| Compound | Case | Functional | Remark | (+2/+1) charge transition level above the VBM of orthorhombic Hf<sub>0.5</sub>Zr<sub>0.5</sub>O<sub>2</sub> [eV] |
|---|---|---|---|---|
| an O vacancy near the interface of orthorhombic Hf0.5Zr0.5O2(100) on amorphous SiO2 | 0.7 Å into the orthorhombic Hf0.5Zr0.5O2 from interface 1 | HISS | one site in one model; a lower state of another sort isn't counted; the same calculation in HSE06 missed its lab check | 5.05 |
| O vacancy in the interfacial region of orthorhombic Hf<sub>0.5</sub>Zr<sub>0.5</sub>O<sub>2</sub>(100) on amorphous Al<sub>2</sub>O<sub>3</sub> | layer: amorphous Al<sub>2</sub>O<sub>3</sub>, distance from interface 2: 2.9 Å, bonded atoms: 3 Al | HISS | one site in one model; a metastable level in HSE06; the glass itself may hold the carrier; a lower structure may be missing; the same calculation in HSE06 missed its lab check | 6.38 |